diffusion of Zr along the Σ3 (112) symmetric tilt grain boundary with a [1-10] tilt axis in bcc Mo was studied in RPBE (remark: the same calculation in r2SCAN missed its lab check), where its segregation energy from the Mo lattice interior, most stable bulk site as reference (negative = stable segregation) equals -0.04 eV.